DFT results

Q: What does r²SCAN give for Y$_{2}$Pt$_{4}$ZnSi$_{3}$ [P-4m2, tetragonal]?
A: The field gradient Vzz (Y) is 3.56 ×10²¹ V/m², the field gradient's asymmetry (Y) is 0.31, the field gradient Vzz (Zn) is -1.44 ×10²¹ V/m², the field gradient's asymmetry (Zn) is 0.00, the quadrupole coupling size (Zn) is 4.24 MHz and the highest NQR line (Zn) is 1.27 MHz.

Q: What does r²SCAN give for BaCu8Zn4 [I4/mmm]?
A: The field gradient Vzz (Ba) is 5.84 ×10²¹ V/m², the field gradient's asymmetry (Ba) is 0.00, the quadrupole coupling size (Ba) is 33.4 MHz, the highest NQR line (Ba) is 16.7 MHz, the field gradient Vzz (Zn) is 3.92 ×10²¹ V/m² and the field gradient's asymmetry (Zn) is 0.49.

Task: estimate the r²SCAN result for NdRh3B2 [P6/mmm].
Answer: field gradient Vzz (Rh) 4.87 ×10²¹ V/m², field gradient's asymmetry (Rh) 0.86, field gradient Vzz (B) -0.31 ×10²¹ V/m², field gradient's asymmetry (B) 0.00, quadrupole coupling size (B) 0.301 MHz and highest NQR line (B) 0.151 MHz

Task: estimate the r²SCAN result for Mg$_{2}$Ni$_{3}$Si [P6$_{3}$/mmc, hexagonal].
Answer: field gradient Vzz (Mg) -0.84 ×10²¹ V/m², field gradient's asymmetry (Mg) 0.00, quadrupole coupling size (Mg) 4.05 MHz, highest NQR line (Mg) 1.22 MHz, field gradient Vzz (Ni) -2.76 ×10²¹ V/m² and field gradient's asymmetry (Ni) 0.91